DFT results

At the TPSS level, Ag₂NiAu (#123) (at p = 4.5 GPa) (remark: doubtful: the average over energy may be far from the value at the Fermi level itself, and can even change the other way) shows a DOS near EF (about ±0.2 eV) of 0.605 states/eV per atom.

At the PET-OMat-S (machine-learned potential) level, La₅Cu₄Al (#123) shows a B0 of 51 GPa.

According to PET-OMat-S (machine-learned potential), ZrTiZnGa (#119) (biaxially strained by -3.6% in the (001) plane) has an atomic volume of 16.7 Å³ per atom.

According to r2SCAN+D3(BJ), C₈H₉BrN₂O₃ (#2) (remark: doubtful) has a direction-averaged hole mass mh (harmonic mean) of 4.666 m_e.